First-principles data

scalar-relativistic r2SCAN gives an isolated neutral Ta–Pb atom pair (lowest state found, V(r)/(Z_1Z_2e²/4πε_0r)) (remark: not checked against measurements; lacks spin-orbit coupling, which matters here) a screening function (1.2 Å apart) of 0.00200, a screening function (1.3 Å apart) of 0.00143, a screening function (1.4 Å apart) of 0.00102, a screening function (1.5 Å apart) of 0.000722, a screening function (1.6 Å apart) of 0.000506 and a screening function (1.8 Å apart) of 0.000227.